crystal & case & theory & remark & result \\
\hline
Ru(0001), with a quarter layer of O in hcp hollows (2×2) & C atom (bonded to H, 2 C and Ru; C-C 1.42 to 1.51 Å, C-Ru 2.21 Å; one of 3 alike) of intact adsorbed (benzene)(1,3-cyclohexadiene)ruthenium, coverage 0.99 per nm² & r2SCAN ΔSCF on r2SCAN+rVV10 geometries & its lab check passed, but had no case like this; the hole is probably overscreened in this small cell & E$_{B}$(C 1s) (E$_{F}$ = 0, calibrated to one experimental line) 283.93 eV \\
amorphous SiO2 with 4.1 OH per nm² & C atom (in a molecule with no bond to the surface; bonded to 3 H and C) of intact adsorbed BuNH2, coverage 0.69 per nm² & HSE06 ΔSCF on r2SCAN+rVV10 geometries & its lab check passed, but had no case like this; one small patch, and a learned potential made the glass; the surface is metastable, as it has a lower form & C 1s core-level binding energy (CLBE, from the surface's pre-adsorption vacuum level, aligned to one measured peak) 289.48 eV \\
gaseous bis(1-dimethylamino-2-methyl-2-propoxo)germanium (Ge(dmamp)2) & C atom (bonded to O and 3 C; C-O 1.41 Å, C-C 1.53 to 1.56 Å), isolated, in vacuum & HSE06 ΔSCF on r2SCAN+rVV10 geometries & - & C 1s core-electron binding energy (CEBE) relative to vacuum after calibration to a single measured line 291.35 eV; C 1s CLS relative to C coordinated to 4 H in an isolated CH$_{4}$ molecule 0.51 eV \\
a-HfO$_{2}$ (6.7 OH/nm²) & C atom (bonded to 3 H and N; one of 4 alike) of intact adsorbed SiMe2(NMe2)2, adsorbed at an areal density of 0.84/nm² & HSE06 ΔSCF on r2SCAN+rVV10 geometries & its lab check passed, but had no case like this; one small patch, and a learned potential made the glass & C 1s core-level binding energy (CLBE, from the surface's pre-adsorption vacuum level, aligned to one measured peak) 289.97 eV \\